{"compound": "hexagonal Y3IrCuNiAl3", "space_group": "P-6", "method": "AM05", "average DOS within approximately ±0.4 eV of the Fermi level [states/eV per atom]": 0.770, "mixing energy relative to Y3IrNi2Al3 and Y3IrCu2Al3 in the P-62m structure [meV atom⁻¹]": -3.359}
{"compound": "YRu2Ge2", "space_group": "I4/mmm", "method": "DFT-HSE06", "average DOS within approximately ±0.4 eV of the Fermi level [states/eV per atom]": 0.362}
{"compound": "hexagonal Sc3Cu2Zn3", "space_group": "P-62m", "system": "neutral V_Zn center, 24-atom cell", "method": "DFT-r2SCAN", "average DOS within approximately ±0.4 eV of the Fermi level [states/eV per atom]": 0.724}
{"compound": "trigonal ordered TiMoS2.5Se1.5", "space_group": "P3m1", "system": "neutral V_S center (site 4 of 5), 36-atom cell", "method": "rev-vdW-DF2", "average DOS within approximately ±0.4 eV of the Fermi level [states/eV per atom]": 0.398}